DFT results

orthorhombic Mn4Pd5In (Pmmm) was studied in r2SCAN meta-GGA, where its ρλ along the worst axis equals 62.8 ×10⁻¹⁶ Ω m².

tetragonal ZrFeAl5 (P4/mmm) was studied in r2SCAN meta-GGA, where its ρλ along the worst axis equals 22.1 ×10⁻¹⁶ Ω m².

Within r2SCAN meta-GGA, NiRhAl2 (P4/mmm) is found to have a ρλ along the worst axis of 15.8 ×10⁻¹⁶ Ω m².

Within r2SCAN+U, BaYMn2O6 (C2/m) is found to have a ρλ along the worst axis of 34.3 ×10⁻¹⁶ Ω m² and a degree of spin polarization of the current of 100 %.

Ta5S8 (C2/m) was studied in r2SCAN+rVV10, where its ρλ along the worst axis equals 164 ×10⁻¹⁶ Ω m².

tetragonal GdTcRhSi2 (I-4m2) was studied in r2SCAN meta-GGA, where its ρλ along the worst axis equals 16.8 ×10⁻¹⁶ Ω m² and its degree of spin polarization of the current equals 40 %.

triclinic Ag5Cl2F5 (P-1) was studied in r2SCAN meta-GGA, where its ρλ along the worst axis equals 793 ×10⁻¹⁶ Ω m² and its degree of spin polarization of the current equals 21 %.

Within r2SCAN meta-GGA, tetragonal Ba2Ga3Al4Si (P-4m2) is found to have a ρλ along the worst axis of 104 ×10⁻¹⁶ Ω m².